Calculations on PbSeTe4Zn4 (R3m, rhombohedral) with GGA-PBEsol yield a hole conductivity effective mass (directional harmonic mean) of 0.319 m_e.
Calculations on Ba2ZnTe2F2 (P-4m2) with GGA-PBEsol yield a hole conductivity effective mass (directional harmonic mean) of 0.610 m_e, a G_Hill of 23.70 GPa, a polycrystalline Young's modulus (Hill) of 60.50 GPa, a c11 of 89.31 GPa and a c12 of 24.12 GPa.
With LDA, we obtain for Cu2CdTiS2Se2 (Fmm2) (remark: doubtful) a hole conductivity effective mass (directional harmonic mean) of 0.566 m_e.
Calculations on Ge3PbSi3Sn (Pm, monoclinic) with HISS yield a hole conductivity effective mass (directional harmonic mean) of 0.106 m_e and an E_mix (ref. Sn2Ge3Si3 and Pb2Ge3Si3, both Amm2) of 1.496 meV/atom.
Calculations on Ca2LaO6Ta (R-3, rhombohedral) with MS0 yield a hole conductivity effective mass (directional harmonic mean) of 3.063 m_e.
Calculations on CdCu2GeS2Se2 (C2, monoclinic) with MS-PBEl yield a hole conductivity effective mass (directional harmonic mean) of 0.222 m_e.
Calculations on Mg4Pb2SSe5 (C2/m, monoclinic) with GGA-PBEsol yield a hole conductivity effective mass (directional harmonic mean) of 0.322 m_e, a G_Hill of 34.58 GPa, a polycrystalline Young's modulus (Hill) of 87.42 GPa, a highest Gamma-point phonon wavenumber of the calculated cell of 301.8 cm^-1, an E_mix (ref. Mg2PbS3 and Mg2PbSe3, both P-3m1) of 2.689 meV/atom and a VRH Poisson's ratio of 0.264.
With r²SCAN+rVV10, we obtain for F7InLaLu (Amm2, orthorhombic) (remark: doubtful) a hole conductivity effective mass (directional harmonic mean) of 4.341 m_e.
With r²SCAN, we obtain for BrCdI5InTl (P1, triclinic) a hole conductivity effective mass (directional harmonic mean) of 0.825 m_e, a highest Gamma-point phonon wavenumber of the calculated cell of 151.7 cm^-1 and an E_mix (ref. TlCdInBr6 and TlCdInI6, both P312) of 0.355 meV/atom.
With r²SCAN+SOC, we obtain for Br2Cl3In3Na2 (Cm, monoclinic) (remark: doubtful) a hole conductivity effective mass (directional harmonic mean) of 1.579 m_e.
Calculations on Br2Cs2H4K3Na (Amm2, orthorhombic) with LDA (remark: doubtful) yield a hole conductivity effective mass (directional harmonic mean) of 1.766 m_e.
With GGA-PBEsol, we obtain for InN6Sc4Y (Pmmm, orthorhombic) a hole conductivity effective mass (directional harmonic mean) of 0.396 m_e, a G_Hill of 136.6 GPa, a polycrystalline Young's modulus (Hill) of 332.9 GPa, a VRH Poisson's ratio of 0.218 and a longitudinal sound speed in the polycrystalline material of 8.365 km s⁻¹.
Calculations on BeS2Se2Zn3 (Amm2, orthorhombic) with r²SCAN yield a hole conductivity effective mass (directional harmonic mean) of 0.402 m_e.
With MVS, we obtain for Hg2MgPbS2Te2 (C2, monoclinic) a hole conductivity effective mass (directional harmonic mean) of 1.123 m_e.
With TASK, we obtain for CuP2Sc3Te2 (P-4m2, tetragonal) a hole conductivity effective mass (directional harmonic mean) of 1.313 m_e.
With GGA-PBEsol, we obtain for Ca2Cu4SSe3 (Cm, monoclinic) a hole conductivity effective mass (directional harmonic mean) of 0.258 m_e, a G_Hill of 22.29 GPa, a polycrystalline Young's modulus (Hill) of 60.90 GPa, a highest Gamma-point phonon wavenumber of the calculated cell of 276.9 cm^-1, an E_mix (ref. CaCu2S2 and CaCu2Se2, both P-3m1) of 3.947 meV/atom and a VRH Poisson's ratio of 0.366.